According to G0W0 and the Bethe-Salpeter equation, for the lowest exciton, which may be dark or indirect, monoclinic KBaB5O9 (space group P21/c) (structure from r2SCAN relaxation) has a calculated Eg,opt of 6.78 eV.

At the r2SCAN+U with independent particles and HSE06's gap, where absorption reaches 1 per μm level, cubic perovskite rubidium manganese fluoride (geometry: r2SCAN+U) (remark: by direct transitions alone, 1.35 eV above the indirect gap) shows a calculated Eg,opt of 6.84 eV.

According to G0W0 and the Bethe-Salpeter equation, for the lowest exciton, which may be dark or indirect, triclinic Cs2In2(Te4O10)(TeO3)2 (space group P-1) (structure from r2SCAN relaxation) has a calculated Eg,opt of 4.31 eV.

At the r2SCAN+rVV10 with independent particles and HSE06's gap, where absorption reaches 1 per μm level, Ba3GeS5 (space group Pnma) (on the r2SCAN+rVV10 structure) (remark: by direct transitions alone, 0.17 eV above the indirect gap) shows a calculated Eg,opt of 3.34 eV. Measurements on it find a band gap of 3.0 eV (orthorhombic, single crystal).

According to G0W0 and the Bethe-Salpeter equation, for the lowest exciton, which may be dark or indirect, rock salt strontium selenide (lattice parameters and atomic positions from r2SCAN+rVV10) (remark: estimated for the indirect exciton, with the direct one at 4.38 eV) has a calculated Eg,opt of 3.74 eV. In the lab, it shows an optical gap of 3.73 eV (NaCl type, 300 K, absorption edge).

According to r2SCAN+rVV10 with independent particles and HSE06's gap, where absorption reaches 1 per μm, TlSe-type thallium indium ditelluride (lattice parameters and atomic positions from r2SCAN+rVV10) (remark: by direct transitions alone, 0.62 eV above the indirect gap) has a calculated Eg,opt of 1.55 eV. In experiments on it, the band gap is 0.86 eV (indirect).

According to r2SCAN with independent particles and HSE06's gap, where absorption reaches 1 per μm, monoclinic Pb2NbO2(SeO3)2Cl (space group P21) (structure from r2SCAN relaxation) (remark: by direct transitions alone, 0.66 eV above the indirect gap) has a calculated Eg,opt of 4.25 eV. In the lab, Pb2NbO2(SeO3)2Cl (monoclinic) shows a band gap of 3.67 eV.

At the r2SCAN with spin-orbit coupling, by independent particles and with the shift to HSE06's gap, where absorption reaches 1 per μm level, cubic aluminum antimonide (lattice parameters and atomic positions from r2SCAN+rVV10) (remark: by direct transitions alone, 0.68 eV above the indirect gap) shows a calculated Eg,opt of 2.23 eV. In the lab, it shows a band gap of 1.58 eV (zincblende, 300 K).

According to r2SCAN with independent particles and HSE06's gap, where absorption reaches 1 per μm, tetragonal C12A7 (Ca12Al14O33) (space group I-4) (structure from r2SCAN relaxation) has a calculated Eg,opt of 5.54 eV. Measurements on Ca12Al14O33 (I-43d) find an optical gap of 5.0 eV (approximate value, undoped insulating).

At the r2SCAN with independent particles and HSE06's gap, where absorption reaches 1 per μm level, monoclinic Na2In2SiS6 (space group Cc) (structure from r2SCAN relaxation) shows a calculated Eg,opt of 3.64 eV. In the lab, Na2In2SiS6 (Cc) shows a band gap of 3.27 eV (monoclinic).

According to r2SCAN+U with independent particles and r2SCAN+U's gap, where absorption reaches 1 per μm, Sr3Cr2O8 (space group R-3m) (on the r2SCAN+U structure) (remark: by direct transitions alone, 0.08 eV above the indirect gap) has a calculated Eg,opt of 0.58 eV.

According to r2SCAN+U with independent particles and HSE06's gap, where absorption reaches 1 per μm, inverse spinel NiFe2O4 (space group Imma) (on the r2SCAN+U structure) (remark: by direct transitions alone, 0.56 eV above the indirect gap) has a calculated Eg,opt of 3.16 eV.